Ge(111), with one H on each top Ge atom, after adsorbing 14.4 O per nm², reaction O(g) → O(surface), 1.25 nm² cell; r²SCAN+rVV10 (remark: this method missed its lab check on metals; a rebuilt layer, which a real surface needn't reach); cumulative average reaction energy up to this coverage, starting from zero: -5.40 eV
clean (2×2) adatom-reconstructed Si(111) surface, with rest atoms, after uptake of 10.4 Cl atoms/nm², reaction HCl(g) → Cl(surface) + 1/2 H2(g), 1.53 nm² cell; rev-vdW-DF2//r²SCAN+rVV10 (remark: r2SCAN+rVV10 missed its lab check on metals; a rebuilt layer, which a real surface needn't reach); cumulative average reaction energy up to this coverage, starting from zero: -1.45 eV